compound	space group	system	theory	remark	weakest principal silicon-29 hyperfine coupling [MHz]	intermediate-magnitude principal value of the ²⁹Si hyperfine tensor [MHz]	²⁹Si principal hyperfine coupling constant of largest magnitude [MHz]
β-Si3N4	-	O_N–O_i pair, charge 0, spin 1/2, on the N site with 3 Si at a mean 1.73 Å, about Cs symmetry, nucleus: Si with 4 N at 1.73 to 1.77 Å, 2.49 Å from the atom with the most spin	DFT-HSE06	the isotropic part lacks core polarization	-2.00	-2.04	-3.76
diamond cubic Si	Fd-3m	Au on Si's site next to interstitial F, charge 0, spin 1, about Cs symmetry, nucleus: Si with 4 Si at 2.35 to 2.37 Å, 3.83 Å from the atom with the most spin, mean of 2 alike	DFT-HSE06	the ground state is unsure; the isotropic part lacks core polarization	-10.3	-10.5	-11.3
alpha-quartz SiO2	-	Ge_Si–F_i pair, charge 0, spin 1/2, about C1 symmetry, nucleus: Si with 4 O at 1.61 to 1.62 Å, 4.29 Å from the atom with the most spin	DFT-HSE06	HSE06, which gave the structure, may spread the hole too far; the isotropic part lacks core polarization	0.66	1.04	1.05
4H-SiC	P63mc	v_Si–H_i pair, 4H polytype, charge -2, spin 1/2, on the quasi-cubic site of Si, about C1 symmetry, nucleus: Si with 4 C at 1.83 to 1.90 Å, 1.83 Å from the atom with the most spin, the higher in isotropic coupling's size of 2 such	DFT-HSE06	the isotropic part lacks core polarization	32.2	32.7	34.3
zinc-blende SiGe	-	v_Ge–v_Si pair, an ordered alloy, charge +1, spin 1/2, about Cs symmetry, nucleus: Si with 4 Ge at 2.40 Å, 11.74 Å from the atom with the most spin	DFT-HSE06	rough, as it's sensitive to the k-mesh; the isotropic part lacks core polarization	-8.72	-9.36	-11.4
sinoite (Si2N2O)	-	point defect v_O, charge -1, spin 1/2, about C1 symmetry, nucleus: Si with 1 O at 1.63 Å and 3 N at 1.72 to 1.74 Å, 4.85 Å from the atom with the most spin	DFT-HSE06	the isotropic part lacks core polarization	-47.6	-47.7	-53.4